DFT results

PBEsol run on layered hexagonal phase of Al0.75Sc0.25N with zirconium on 6.25% of the cation sites and a compensating cation-vacancy concentration of 2.08% of those sites, constrained to stay flat, pinned to the wurtzite polymorph's (0001) surface mesh, biaxial in-plane strain of +1%, cation disorder from a single Al32Sc12Zr3N48 SQS (remark: not checked against measurements) finished: lattice parameter a = 3.317 Å, unit-cell edge c = 4.433 Å
LAK on r2SCAN geometries run on amorphous Ga2O3, Ga atom (neighbours O at 1.81, 1.92, 1.97 and 2.05 Å; H at 1.70 Å; nearest metal Ga at 3.01 Å; 1.7 Å from the defect) at an O vacancy holding one H (charge 0; as H on metal; the missing O was bonded to 3 Ga; nearest metals Ga at 1.9 Å, Ga at 2.2 Å, Ga at 2.3 Å, Ga at 3.0 Å and Ga at 3.5 Å) (remark: a learned potential made the glass; this form is never the stable one in HSE06) finished: s-orbital spin population in the atom's PAW sphere = 0.009 electrons, atomic p spin population (PAW sphere) = 0.010 electrons, spin-up minus spin-down d occupation in the atom's PAW sphere = 0.003 electrons
r2SCAN + T-matrix and Boltzmann transport run on 4H-CSi [P63mc, hexagonal], Ni substitutional on Si (NiSi), 4H, Si(h) site, charge state -2, 2 unpaired electrons, free-carrier scattering neglected, defect concentration 1×10²⁰ cm⁻³, directionally averaged (remark: this method missed its lab check on dopants that give free carriers; leaves out scattering by the defect's spin or reorientation) finished: lattice thermal conductivity κL at 300 K in the mass-only approximation for defect scattering = 271 W m-1 K-1
r2SCAN run on H_i near the interface between amorphous SiO2 and β-Ga2O3(010), 1.6 Å into the amorphous SiO2 from interface 2, bonded to 1 O at charge +1, bonded to 1 Ga at charge -1, Fermi level at the VBM of β-Ga2O3, against H2 molecules (remark: one site in one model; not checked against measurements) finished: defect formation energy E_f for q = +1 = -2.91 eV